First-principles data

NaNpO2(CO3) in Pmn21
functional: r2SCAN meta-GGA
specific heat at constant volume at 298 K: 0.397 J/(g K)